Computed values

an optimally tuned hybrid (PBE-based, with a spin-orbit correction) gives Sr$_{2}$SiS$_{4}$ [P2$_{1}$/m, No. 11] a calculated band gap indirectness (E$_{dir}$ − E$_{g}$) from the optimally tuned hybrid of 0.21 eV.
an optimally tuned hybrid (PBE-based, with a spin-orbit correction) predicts that Bi$_{2}$ClF$_{5}$ [P2$_{1}$/m, No. 11] has a calculated band gap indirectness (E$_{dir}$ − E$_{g}$) from the optimally tuned hybrid of 0.10 eV.
an optimally tuned hybrid (PBE-based, with a spin-orbit correction) predicts that cubic BaSnO3 [Pm-3m] has a calculated band gap indirectness (E$_{dir}$ − E$_{g}$) from the optimally tuned hybrid of 0.38 eV.
an optimally tuned hybrid (PBE-based, with a spin-orbit correction) predicts that Ca$_{2}$Ta$_{2}$O$_{7}$ [P2$_{1}$, No. 4] has a calculated band gap indirectness (E$_{dir}$ − E$_{g}$) from the optimally tuned hybrid of 0.02 eV.